At the r2SCAN+rVV10 level, Ba$_{3}$Bi$_{2}$F (space group Cmcm, no. 63) shows a reflectance at a wavelength of 450 nm of 33 %, a reflectance at a wavelength of 550 nm of 34 %, a reflectance at a wavelength of 633 nm of 29 % and a reflectance at a wavelength of 650 nm of 28 %.
According to r2SCAN meta-GGA, CaLa$_{2}$CoSn (space group P4/mmm, no. 123) has a reflectance at a wavelength of 450 nm of 48 %, a reflectance at a wavelength of 550 nm of 44 %, a reflectance at a wavelength of 633 nm of 48 % and a reflectance at a wavelength of 650 nm of 49 %.
According to r2SCAN meta-GGA, PtAgB (space group R-3m) has a reflectance at a wavelength of 450 nm of 60 %, a reflectance at a wavelength of 550 nm of 56 %, a reflectance at a wavelength of 633 nm of 54 % and a reflectance at a wavelength of 650 nm of 53 %.
At the r2SCAN meta-GGA level, SrAg$_{2}$Ge$_{2}$ (space group I4/mmm, no. 139) shows a reflectance at a wavelength of 450 nm of 43 %, a reflectance at a wavelength of 550 nm of 38 %, a reflectance at a wavelength of 633 nm of 33 % and a reflectance at a wavelength of 650 nm of 34 %.
At the r2SCAN meta-GGA level, Hf4AlC2Sb (space group P-6m2) shows a reflectance at a wavelength of 450 nm of 43 %, a reflectance at a wavelength of 550 nm of 52 %, a reflectance at a wavelength of 633 nm of 56 % and a reflectance at a wavelength of 650 nm of 56 %.
At the r2SCAN meta-GGA level, Nb$_{2}$Mo$_{3}$ (space group I4/mmm, no. 139) shows a reflectance at a wavelength of 450 nm of 61 %, a reflectance at a wavelength of 550 nm of 59 %, a reflectance at a wavelength of 633 nm of 61 % and a reflectance at a wavelength of 650 nm of 62 %.
At the r2SCAN+rVV10 level, Y$_{6}$GeTe$_{2}$Se$_{3}$ (space group C2/m, no. 12) shows a reflectance at a wavelength of 450 nm of 27 %, a reflectance at a wavelength of 550 nm of 25 %, a reflectance at a wavelength of 633 nm of 22 % and a reflectance at a wavelength of 650 nm of 22 %.
According to r2SCAN meta-GGA, Ti$_{2}$Ta$_{2}$C$_{3}$ (space group C2/m, no. 12) has a reflectance at a wavelength of 450 nm of 46 %, a reflectance at a wavelength of 550 nm of 49 %, a reflectance at a wavelength of 633 nm of 50 % and a reflectance at a wavelength of 650 nm of 50 %.
According to r2SCAN meta-GGA, ZrTaZn$_{4}$ (space group F$\bar{4}$3m, no. 216) has a reflectance at a wavelength of 450 nm of 43 %, a reflectance at a wavelength of 550 nm of 51 %, a reflectance at a wavelength of 633 nm of 53 % and a reflectance at a wavelength of 650 nm of 55 %.
At the r2SCAN meta-GGA level, CaCu$_{3}$In$_{2}$ (space group Cmcm, no. 63) shows a reflectance at a wavelength of 450 nm of 64 %, a reflectance at a wavelength of 550 nm of 68 %, a reflectance at a wavelength of 633 nm of 66 % and a reflectance at a wavelength of 650 nm of 66 %.
According to r2SCAN meta-GGA, ScZr$_{5}$N$_{4}$ (space group C2/m, no. 12) has a reflectance at a wavelength of 450 nm of 41 %, a reflectance at a wavelength of 550 nm of 49 %, a reflectance at a wavelength of 633 nm of 50 % and a reflectance at a wavelength of 650 nm of 51 %.
According to r2SCAN meta-GGA, Y2Cu2Al3 (space group C2/m) has a reflectance at a wavelength of 450 nm of 52 %, a reflectance at a wavelength of 550 nm of 55 %, a reflectance at a wavelength of 633 nm of 56 % and a reflectance at a wavelength of 650 nm of 56 %.
At the r2SCAN meta-GGA level, Ni$_{2}$RuPdAl$_{4}$ (space group R$\bar{3}$m, no. 166) shows a reflectance at a wavelength of 450 nm of 38 %, a reflectance at a wavelength of 550 nm of 50 %, a reflectance at a wavelength of 633 nm of 59 % and a reflectance at a wavelength of 650 nm of 61 %.
At the r2SCAN meta-GGA level, Y2CoZn (space group P4/mmm) shows a reflectance at a wavelength of 450 nm of 41 %, a reflectance at a wavelength of 550 nm of 42 %, a reflectance at a wavelength of 633 nm of 46 % and a reflectance at a wavelength of 650 nm of 45 %.
At the r2SCAN meta-GGA level, Zr$_{2}$Co$_{3}$Sn (space group P6$_{3}$/mmc, no. 194) shows a reflectance at a wavelength of 450 nm of 57 %, a reflectance at a wavelength of 550 nm of 57 %, a reflectance at a wavelength of 633 nm of 53 % and a reflectance at a wavelength of 650 nm of 54 %.
According to r2SCAN meta-GGA, ScZr$_{2}$Zn (space group I4/mmm, no. 139) has a reflectance at a wavelength of 450 nm of 51 %, a reflectance at a wavelength of 550 nm of 50 %, a reflectance at a wavelength of 633 nm of 57 % and a reflectance at a wavelength of 650 nm of 58 %.
According to r2SCAN meta-GGA, Y$_{2}$Ga$_{3}$Al (space group Fmmm, no. 69) has a reflectance at a wavelength of 450 nm of 45 %, a reflectance at a wavelength of 550 nm of 43 %, a reflectance at a wavelength of 633 nm of 49 % and a reflectance at a wavelength of 650 nm of 50 %.
According to r2SCAN meta-GGA, Y$_{4}$Sn$_{3}$ (space group I$\bar{4}$3d, no. 220) has a reflectance at a wavelength of 450 nm of 40 %, a reflectance at a wavelength of 550 nm of 46 %, a reflectance at a wavelength of 633 nm of 48 % and a reflectance at a wavelength of 650 nm of 48 %.
According to r2SCAN meta-GGA, Zr$_{6}$GaSb$_{2}$ (space group P$\bar{6}$2m, no. 189) has a reflectance at a wavelength of 450 nm of 43 %, a reflectance at a wavelength of 550 nm of 48 %, a reflectance at a wavelength of 633 nm of 60 % and a reflectance at a wavelength of 650 nm of 59 %.
According to r2SCAN meta-GGA, Ta$_{2}$RhAl$_{3}$ (space group P6$_{3}$/mmc, no. 194) has a reflectance at a wavelength of 450 nm of 50 %, a reflectance at a wavelength of 550 nm of 48 %, a reflectance at a wavelength of 633 nm of 51 % and a reflectance at a wavelength of 650 nm of 52 %.
At the r2SCAN meta-GGA level, Sc$_{3}$Ru$_{2}$Zn (space group P4/mmm, no. 123) shows a reflectance at a wavelength of 450 nm of 43 %, a reflectance at a wavelength of 550 nm of 45 %, a reflectance at a wavelength of 633 nm of 46 % and a reflectance at a wavelength of 650 nm of 46 %.
According to r2SCAN meta-GGA, Mg$_{6}$Pt$_{5}$Au (space group Cmmm, no. 65) has a reflectance at a wavelength of 450 nm of 60 %, a reflectance at a wavelength of 550 nm of 62 %, a reflectance at a wavelength of 633 nm of 63 % and a reflectance at a wavelength of 650 nm of 63 %.
According to r2SCAN meta-GGA, hexagonal Sc$_{3}$In has a reflectance at a wavelength of 450 nm of 42 %, a reflectance at a wavelength of 550 nm of 49 %, a reflectance at a wavelength of 633 nm of 52 % and a reflectance at a wavelength of 650 nm of 54 %.
At the r2SCAN+U level, AgCu$_{3}$Mn$_{4}$O$_{12}$ (space group Im$\bar{3}$, no. 204) shows a reflectance at a wavelength of 450 nm of 34 %, a reflectance at a wavelength of 550 nm of 32 %, a reflectance at a wavelength of 633 nm of 28 % and a reflectance at a wavelength of 650 nm of 28 %.